compound; space group; system; method; remark; result; experiment
orthorhombic Ca₂ZnO₃; Immm, no. 71; -; r²SCAN+D3(BJ)-ATM; -; electron effective mass 0.38 m₀; -
orthorhombic ScOF; Fddd, no. 70; neutral vacant F site (Va_F), 48 atoms per supercell; HSE06; -; "average nearest-neighbor outward relaxation at the defect site -0.005 Å; maximum displacement of a host atom from its unrelaxed position 0.098 Å"; -
hexagonal Nb₄ZnAlC₂; P6̄m2, no. 187; Nb-site Zr (Zr_Nb) (site 1 of 2), 1 out of 16; HSE06; -; density of electronic states g(E) within roughly 0.4 eV on either side of the Fermi level 0.341 states/eV per atom; -
orthorhombic Ta₂Ni₅; Ibam, no. 72; -; PBEsol; -; V/N 12.3 A^3/atom; -
monoclinic ZrNbNO₃(100); P2₁, no. 4; d_slab = 5.0 Å; HSE06; -; ionization potential (IP) 7.77 eV; -
tetragonal LaPt₃B; P4mm, no. 99; -; optB86b-vdW; -; density of electronic states g(E) within roughly 0.4 eV on either side of the Fermi level 0.189 states/eV per atom; -
orthorhombic CsHg₂GaSe₄; I222, no. 23; -; HSE06; -; formation enthalpy -0.71 eV atom⁻¹; -
rhombohedral RhPt₂Al₄(0001); R3̄m, no. 166; d_slab = 13.7 Å; PBEsol+DMFT; -; "largest persistent d-electron local moment in the paramagnet 0.026 Bohr magnetons; largest unscreened (instantaneous) d-shell local moment 1.109 Bohr magnetons; quasiparticle mass enhancement 1.016"; -
cubic Pd₅Cu₅B₂; F4̄3m, no. 216; B-site Ga (Ga_B), 1 out of 4; HISS; -; density of electronic states g(E) within roughly 0.4 eV on either side of the Fermi level 0.206 states/eV per atom; -
tetragonal Rh₄InSe₈; I4̄m2, no. 119; Se-site Cl (Cl_Se) (4-fold site), 1 out of 16; HISS; -; density of electronic states g(E) within roughly 0.4 eV on either side of the Fermi level 0.341 states/eV per atom; -
In5GaP6; C2; (100) surface, 18.5 Å film; r²SCAN+D3(BJ); -; surface energy σ 0.88 J/m²; -
orthorhombic CaSn₂Te₃(100); Immm, no. 71; d_slab = 11.2 Å; MS1; -; computed band gap 0.36 eV; -
cubic MoAl₁₂; Im3̄, no. 204; Mo-site Nb (Nb_Mo), 1 out of 4; PBEsol; doubtful; substitution energy 0.44 eV; -
Hf2Te3Se5; Pm; -; optB88-vdW; -; V/N 28.2 A^3/atom; -
orthorhombic KInSe(110); Cmcm, no. 63; d_slab = 11.8 Å; r2SCAN; -; surface energy σ 0.54 J/m²; -
Ni5Ru3Si12; C222; -; PBEsol; -; computed band gap 0.00 eV; -
SC16 GaAs; Pa-3; (001) surface, 10.4 Å film; HSE06; -; electron affinity χ 3.91 eV; GaAs (cubic, F-43m): electron affinity 4.07 eV
cubic Mg₂AuAg; Fm3̄m, no. 225; Au-site Pd (Pd_Au), 1 out of 16; r²SCAN+D3(BJ); doubtful; density of electronic states g(E) within roughly 0.4 eV on either side of the Fermi level 0.246 states/eV per atom; -
Ga2Al2PSbAs2; Pm; -; WC; -; mixing energy relative to Ga₂Al₂PAs₃ and Ga₂Al₂PSb₃ in the Pmm2 structure 15.47 meV atom⁻¹; -
Ga7Te10; R32; Au substituting for Te (site 2 of 5), 1 in 20; HSE06; doubtful: it includes the strain energy of another functional's geometry; substitution energy 1.55 eV; -
cubic MgTaIrZn; F4̄3m, no. 216; -; HISS; -; computed band gap 0.38 eV; -
VPd11; Cmmm; (010) surface, 5.8 Å film; HSE06; -; work function φ 5.00 eV; -
trigonal Ti₅V₃Al₂N₆; P3m1, no. 156; Ti-site Bi (Bi_Ti) (site 2 of 5), with 5% bismuth; HSE06; -; density of electronic states g(E) within roughly 0.4 eV on either side of the Fermi level 0.336 states/eV per atom; -
hexagonal CoAl₆Ge₂(101̄0); P6̄2m, no. 189; d_slab = 11.5 Å; SOGGA; -; work function φ 3.96 eV; -
rhombohedral Pt₃Ni₄(112̄0); R3̄m, no. 166; d_slab = 4.0 Å; PBEsol; -; surface energy σ 2.35 J/m²; -
trigonal CsMnInCl₆(112̄0); P312, no. 149; d_slab = 9.8 Å; optB88-vdW; doubtful: it includes the strain energy of another functional's geometry; surface energy σ 0.32 J/m²; -
orthorhombic Ga₅Al₂As₇; Imm2, no. 44; Ga-site Zn (Zn_Ga) (site 3 of 3), 1 out of 10; LDA; -; "computed largest gap near E_F 0.638 eV; computed gap between the highest occupied and lowest unoccupied levels 0.000 eV"; -
Sb4Se3Te3; Cm; -; HSE06+D3(BJ); -; "computed largest gap near E_F 0.385 eV; computed gap between the highest occupied and lowest unoccupied levels 0.385 eV"; Sb2Se1.5Te1.5 (alloy): optical gap 0.09 eV (optical properties)
cubic Hf₃Zn₃N; Fd3̄m, no. 227; Hf-site Ta (Ta_Hf), 1 out of 12; r²SCAN+SOC; -; density of electronic states g(E) within roughly 0.4 eV on either side of the Fermi level 0.534 states/eV per atom; -
orthorhombic CrRh(100); Cmmm, no. 65; d_slab = 11.4 Å; LDA; doubtful: it includes the strain energy of another functional's geometry; surface energy σ 3.28 J/m²; -
triclinic Mo₂O₂Br₃Cl₅; P1, no. 1; -; M06-HF; -; computed band gap 7.18 eV; -
tetragonal Rb₄OBr₂; I4/mmm, no. 139; -; PBEsol+D3; doubtful: it includes the strain energy of another functional's geometry; formation enthalpy -1.75 eV atom⁻¹; -